Simulation summary

PbSnSSe in #8; PBEsol; calculated energy gap between occupied and unoccupied states: 0.019 eV
K2SrThSe4 in #10, As-on-Se substitution (AsSe) (next to 3 K, 2 Sr and 1 Th), 1 in 16; RS-DDH; calculated energy gap between occupied and unoccupied states: 1.621 eV; net μ_spin per cell: 1 μ_B; highest spin moment of any atom: 0.571 μ_B
Si8C7Ge in #38, N-on-C substitution (NC) (site 1 of 4), 1 in 14; optB88-vdW; calculated energy gap between occupied and unoccupied states: 0.000 eV
ordered NbAs0.5P0.5 in #5, C-on-As substitution (CAs) (site 1 of 3), 12.5% C; PBEsol; calculated energy gap between occupied and unoccupied states: 0.000 eV
Ag2HgSiSe2Te2 in C2; AM05; calculated energy gap between occupied and unoccupied states: 0.170 eV
MoReS4, neutral Mo vacancy (site 1 of 2) in a sheet, 36-atom cell; PBEsol (remark: doubtful: a missing or small moment may come from starting with too little spin, or none); calculated energy gap between occupied and unoccupied states: 0.000 eV
In4Al4PAs7 in #160, neutral In monovacancy (VIn) (site 1 of 4), 48-atom cell; PBEsol; calculated energy gap between occupied and unoccupied states: 0.000 eV
Al3B5P5As3 in #156, Hg-on-Al substitution (HgAl) (site 2 of 3), 1 in 9; PBEsol+D3(BJ); calculated energy gap between occupied and unoccupied states: 0.000 eV
In2GaAs3 in #146, Si-on-Ga substitution (SiGa) (site 1 of 2), 1 in 4; LDA; calculated energy gap between occupied and unoccupied states: 0.000 eV
IrAl3 in #136, Fe-on-Ir substitution (FeIr), 1 in 8; HSE06; calculated energy gap between occupied and unoccupied states: 0.000 eV
BaSi2 in P4332, neutral Si interstitial, 24-atom cell; PBEsol; calculated energy gap between occupied and unoccupied states: 0.000 eV
delafossite copper(I) aluminate in #166, Ta-on-Cu substitution (TaCu), 11.1% Ta; DD-r²SCANH; calculated energy gap between occupied and unoccupied states: 1.473 eV; net μ_spin per cell: 2 μ_B; highest spin moment of any atom: 1.092 μ_B
YCuO3 in #57, Zn-on-Cu substitution (ZnCu), 1 in 8; r2SCAN; calculated energy gap between occupied and unoccupied states: 0.509 eV
SrZnB2O5 in #5, neutral B monovacancy (VB), 27-atom cell; DD-RSH-CAM; calculated energy gap between occupied and unoccupied states: 5.598 eV; net μ_spin per cell: 1 μ_B; highest spin moment of any atom: 0.613 μ_B
indium(III) antimonide in #156, S-on-Sb substitution (SSb), 1 in 18; BEEF-vdW; calculated energy gap between occupied and unoccupied states: 0.000 eV
ordered AlP0.4As0.6 in #5, Se-on-As substitution (SeAs) (site 1 of 2), 8.33% Se; HSE06; calculated energy gap between occupied and unoccupied states: 0.000 eV
Hg5SSeTe3 in Cm; optB88-vdW; calculated energy gap between occupied and unoccupied states: 0.000 eV
B2PSb in #160, neutral F interstitial (F_{i}), 32-atom cell; HSE06; calculated energy gap between occupied and unoccupied states: 0.000 eV
ordered Ge0.75Si0.25 in #12, Al-on-Ge substitution (AlGe) (site 2 of 6), 8.33% Al; PBEsol; calculated energy gap between occupied and unoccupied states: 0.000 eV
SrZn2P2 in #139, Cu-on-Zn substitution (CuZn), 1 in 10; PBEsol; calculated energy gap between occupied and unoccupied states: 0.000 eV
TiSn4S2Se8 in #156, neutral S antisite on the Se site (SSe) (site 2 of 8), 60-atom cell; LDA (remark: doubtful: the cells may differ in a second way, such as a distortion that only some of them made, so their differences needn't come from the stated change); calculated energy gap between occupied and unoccupied states: 0.049 eV
In6GaAs7 in #160, Ge-on-As substitution (GeAs) (site 4 of 7), 4.76% Ge; r2SCAN; calculated energy gap between occupied and unoccupied states: 0.000 eV
ordered In0.5Ga0.5Se in #31, Pb-on-In substitution (PbIn), 25% Pb; PBEsol (remark: doubtful); calculated energy gap between occupied and unoccupied states: 0.000 eV
GaAl5As3Sb3 in #8, neutral Sb monovacancy (VSb) (site 3 of 3), 24-atom cell; PBEsol (remark: doubtful: it relaxed to a cell whose proportions differ from the given one's by over 8%); calculated energy gap between occupied and unoccupied states: 0.000 eV
RbAuTe in #194, As-on-Te substitution (AsTe), 1 in 8; HSE06; calculated energy gap between occupied and unoccupied states: 0.000 eV
Ga2Al4N3P3 in #156, Sn-on-Ga substitution (SnGa) (4-fold site), 1 in 8; r²SCAN+D3(BJ); calculated energy gap between occupied and unoccupied states: 0.000 eV
GdTaO4 in P2/c, Ir substituting for Ta, 1 in 4; HISS; calculated energy gap between occupied and unoccupied states: 2.354 eV; net μ_spin per cell: 30 μ_B; highest spin moment of any atom: 6.940 μ_B
Sb2Se in #164; HSE06+D3(BJ); calculated energy gap between occupied and unoccupied states: 0.041 eV
HgZnC4N4S4 in #1, neutral C antisite on the N site (CN), 28-atom cell; HISS; calculated energy gap between occupied and unoccupied states: 2.110 eV; net μ_spin per cell: 1 μ_B; highest spin moment of any atom: 0.175 μ_B
SnGe5 in #4, Sb-on-Ge substitution (SbGe) (site 5 of 5), 1 in 20; vdW-DF3-opt1; calculated energy gap between occupied and unoccupied states: 0.000 eV
TiSnPt2S8 in P3m1, As substituting for S (site 5 of 8), 1 in 32; rVV10; calculated energy gap between occupied and unoccupied states: 0.000 eV
WO3 in P-421m, Au substituting for W, 1 in 8; r²SCAN+rVV10; calculated energy gap between occupied and unoccupied states: 0.000 eV